Computed values

Crystal  Space group  Method  ΔE_f [eV/atom]
ZrNiRhZn  F-43m  r²SCAN  -0.56
YScCr2B8  P2/m  r²SCAN  -0.71
K2LiReO4  I-4  r²SCAN  -1.87
Zr6ZnIn5  Cmmm, no. 65  r²SCAN  -0.40